Simulation summary

monoclinic Mg3Zn3GaAl3O12 (Cm) was studied in MACE-MPA-0 (machine-learned potential), where its transverse speed of sound in a polycrystal equals 3.477 km/s and its elastic Debye temperature equals 523.1 K.
monoclinic Mg3Zn3Te2Se4 (Cm) was studied in PET-OMat-S+D3(BJ) (machine-learned potential), where its bulk modulus equals 50 GPa.
Within DFT-r2SCAN, the (100) surface of WMo (C2/m) (8.9 Å film) is found to have a work function of 4.7 eV.
Within PBE+U, F substituting for O (site 2 of 4) in PbCaTi2O6 (Pmm2) (16.7% F) (remark: doubtful: the cell isn't fully relaxed) is found to have a net spin moment of the cell of 1 μB and a largest spin moment on one atom of 0.638 μB.